Simulation summary

1. H_i defect in amorphous In-Zn oxide, cation ratio In:Zn = 1:3, sample #1, 153 atoms: HISS + transition-state theory with r2SCAN prefactors (remark: a learned potential made the glass; the activation energy is too high, to judge by measurements) lg(D / cm² s⁻¹) at 100 °C for q = +1 -17.1, lg(D / cm² s⁻¹) at 200 °C for q = +1 -13.7, lg(D / cm² s⁻¹) at 300 °C for q = +1 -11.6, lg(D / cm² s⁻¹) at 400 °C for q = +1 -10.1